Q: What does r²SCAN+SOC give for Na incorporated on the Ca sublattice (NaCa) (8-fold site) in Ca₂Ir₂GaSi (space group No. 99) (substitution level 1/8) (remark: doubtful: it includes the strain energy of another functional's geometry)?
A: The substitution energy E_sub is 0.95 eV.

Task: estimate the DFT (LDA) result for Ag incorporated on the Pd sublattice (AgPd) in Pd₂Sn₄Sb (space group No. 166) (substitution level 1/8) (remark: doubtful: it includes the strain energy of another functional's geometry).
Answer: substitution energy E_sub 1.28 eV

Q: What does DFT (PBEsol) give for a neutral C-on-N antisite defect (CN) in NbMoCN (space group No. 187) (relative to the pure elements, supercell of 32 atoms) (remark: doubtful: the cell isn't fully relaxed)?
A: The defect formation enthalpy ΔHf is 1.70 eV.

Q: What does DFT (PBEsol) give for FeNi₅B₆ (space group No. 38)?
A: The D(E) averaged from about 0.4 eV below to about 0.4 eV above EF is 0.368 states/eV per atom, the spin polarization near EF is -7.58 % and the maximum atom-resolved spin moment is 0.719 Bohr magnetons.

Task: estimate the DFT (r2SCAN) result for the (110) surface plane of TaPt (space group No. 51) (slab thickness = 8.7 Å).
Answer: γ_surf 2.79 J/m2

Q: What does DFT (PBEsol) give for SrSnS2F (space group P4/nmm)?
A: The K0 is 58 GPa.

Task: estimate the hybrid DFT (HSE06) result for the (100) surface of CaLa5Au6 (space group Immm) (7.9 Å film).
Answer: calculated band gap Eg 0.00 eV

Task: estimate the r²SCAN+rVV10 result for Na incorporated on the Fe sublattice (NaFe) in FeGa₃ (iron trigallide) (space group No. 136) (substitution level 1/8) (remark: doubtful).
Answer: M_tot per cell 1.072 Bohr magnetons and maximum atom-resolved spin moment 1.223 Bohr magnetons